{"compound": "CsGaTe2", "space_group": "C2", "method": "GGA-PBEsol", "electron band mass [m₀]": 1.02}
{"compound": "PbFCl-type LaSeF", "space_group": "P4/nmm", "method": "r²SCAN", "electron band mass [m₀]": 0.47}
{"compound": "Sc4Se3O4", "space_group": "Amm2", "method": "r²SCAN+D3(BJ)-ATM", "remark": "doubtful", "electron band mass [m₀]": 0.10}
{"compound": "LaO6PRa2", "space_group": "Fm-3m", "method": "r²SCAN", "remark": "doubtful", "electron band mass [m₀]": 1.63}
{"compound": "AlBiHNa", "space_group": "P63mc", "method": "WC", "electron band mass [m₀]": 0.06}
{"compound": "BaCaS2Se2Sr2", "space_group": "P2/m", "method": "optB88-vdW", "remark": "doubtful", "electron band mass [m₀]": 0.40}
{"compound": "half-Heusler GeIrNb", "space_group": "F-43m", "method": "WC", "electron band mass [m₀]": 0.23}
{"compound": "BrCClN2Sr2", "space_group": "Cm", "method": "DFT-LDA", "electron band mass [m₀]": 0.44}
{"compound": "BrI4Na5", "space_group": "I4/mmm", "method": "r²SCAN", "electron band mass [m₀]": 0.30}
{"compound": "Ag2GeS4Zn", "space_group": "Pc", "method": "GGA-PBEsol", "electron band mass [m₀]": 0.14}
{"compound": "CaS6Sr", "space_group": "P-4", "method": "HSE", "electron band mass [m₀]": 0.51}
{"compound": "IInSe", "space_group": "C2/m", "method": "vdW-DF3-opt1", "remark": "doubtful: it relaxed to a cell whose proportions differ from the given one's by over 8%", "electron band mass [m₀]": 0.14}